Calculated properties

When Sr2Pd2Si3Ge3 (space group C2) is calculated with MS-PBEl (remark: doubtful: it includes the strain energy of another functional's geometry), the energy of mixing from SrPdSi3 and SrPdGe3 in the I4mm structure is 9.707 meV/atom.
When SrPdSi2Ge (space group C2) is calculated with PET-MAD-S 1.6 (machine-learned potential), the energy of mixing from SrPdSi3 and SrPdGe3 in the I4mm structure is 12.04 meV/atom.